Calculated properties

compound & functional & log10 of the forward rate constant in s⁻¹ (200 °C, per site at unit coverages) & log10 of the forward rate constant in s⁻¹ (300 °C, per site at unit coverages) & log10 of the forward rate constant in s⁻¹ (400 °C, per site at unit coverages) & log10 of the backward rate constant in s⁻¹ (300 °C, per site at unit coverages) \\
\hline
surface reaction N(CH3)2(ads) + O(ads) → CH3NCH2(ads) + OH(ads) on Ru(0001) & harmonic transition-state theory on RPBE//rev-vdW-DF2 & -1.4 & 1.1 & 2.8 & 4.0 \\